Computed values

## Ba8CuGa2 (space group No. 12), potassium-for-barium substitution (K_Ba) (next to 1 Cu and 3 Ga), 12.5% K doping
DFT-r2SCAN results
remark: doubtful: two programs disagree under PBEsol
ΔV_atom/V_atom: 0.233 %

## Ni5GeS2 (space group I4/mmm), Br substituting for S, 1 in 8
r2SCAN+rVV10 results
remark: doubtful: the cells may be in different spin or electronic states, so their differences needn't come from the stated change
ΔV_atom/V_atom: 2.731 %

## In7Te10 (space group No. 155), titanium-for-tellurium substitution (Ti_Te) (site 5 of 5), on 1 of 20 sublattice sites
DFT-r2SCAN results
ΔV_atom/V_atom: -7.940 %

## Sn3GeS3Se5 (space group Pm), Ga substituting for Sn (next to 2 S and 4 Se), 1 in 6
r2SCAN+D3(BJ) results
ΔV_atom/V_atom: 0.700 %

## Mg4Zn3O7 (space group No. 166), gold-for-zinc substitution (Au_Zn) (site 2 of 2), 16.7% Au doping
DFT-PBEsol results
remark: doubtful: the cells may differ in a second way, such as a distortion that only some of them made, so their differences needn't come from the stated change
ΔV_atom/V_atom: 3.400 %

## Zr3NbCu2 (space group No. 123), tantalum-for-niobium substitution (Ta_Nb), on 1 of 4 sublattice sites
DFT-r2SCAN results
ΔV_atom/V_atom: 0.381 %

## Ag12Ga3Sn (space group No. 123), lead-for-gallium substitution (Pb_Ga) (site 2 of 2), on 1 of 6 sublattice sites
DFT-r2SCAN results
ΔV_atom/V_atom: 2.487 %

## germanium disulfide (space group No. 43), titanium-for-germanium substitution (Ti_Ge) (site 1 of 2), on 1 of 12 sublattice sites
DFT-r2SCAN results
remark: doubtful: the reference from which the result counts may be unsound
ΔV_atom/V_atom: -5.204 %

## La2Cu2O5 (space group No. 55), molybdenum-for-lanthanum substitution (Mo_La), on 1 of 8 sublattice sites
DFT-r2SCAN results
ΔV_atom/V_atom: 5.903 %

## WIrO6 (space group No. 225), molybdenum-for-tungsten substitution (Mo_W), on 1 of 4 sublattice sites
DFT-r2SCAN results
remark: doubtful: the cells may be in different spin or electronic states, so their differences needn't come from the stated change
ΔV_atom/V_atom: -0.092 %

## LaCuZr2N4 (space group P21/m), Pb substituting for Cu, 1 in 4
DFT-r2SCAN results
ΔV_atom/V_atom: 8.265 %

## stannite Cu2HgSnTe4, selenium-for-mercury substitution (Se_Hg), on 1 of 4 sublattice sites
DFT-r2SCAN results
remark: doubtful: the k-mesh, or the interpolation on it, may be too coarse
ΔV_atom/V_atom: 0.169 %

## Ba2Nb2O7 (space group No. 4), cesium-for-barium substitution (Cs_Ba) (12-fold site), on 1 of 8 sublattice sites
DFT-r2SCAN results
remark: doubtful
ΔV_atom/V_atom: 4.107 %

## AuZn5 (space group P-62m), Al substituting for Zn (next to 3 Au and 9 Zn), 20% Al
DFT-r2SCAN results
remark: doubtful
ΔV_atom/V_atom: 2.885 %

## Mo3Se4 (space group No. 148), cadmium-for-molybdenum substitution (Cd_Mo), on 1 of 12 sublattice sites
DFT-r2SCAN results
remark: doubtful: the k-mesh, or the interpolation on it, may be too coarse
ΔV_atom/V_atom: 0.057 %

## magnesium hexafluorotitanate (space group No. 148), gallium-for-titanium substitution (Ga_Ti), on 1 of 4 sublattice sites
DFT-r2SCAN results
remark: doubtful: the cells may differ in a second way, such as a distortion that only some of them made, so their differences needn't come from the stated change
ΔV_atom/V_atom: -5.612 %

## C15 HfCo2 (space group Fd-3m), Pt substituting for Co, 1 in 16
DFT-r2SCAN results
remark: doubtful: two programs disagree under PBEsol
ΔV_atom/V_atom: 1.911 %

## UFe8Al4 (space group I4/mmm), Co substituting for Fe (site 2 of 2), 12.5% Co
DFT-PBEsol results
remark: doubtful: differences from other cells or methods may come from unequal k-meshes, smearings or other settings
ΔV_atom/V_atom: -0.090 %